B on Si's site next to Ga on Si's site in 4H-SiC [P63mc] (4H polytype, charge -1, C1 symmetry) was studied in RPBE at r2SCAN's lattice, where its d_min(B–C) at the defect (96-atom host supercell, 1 k-point) equals 1.685 angstrom.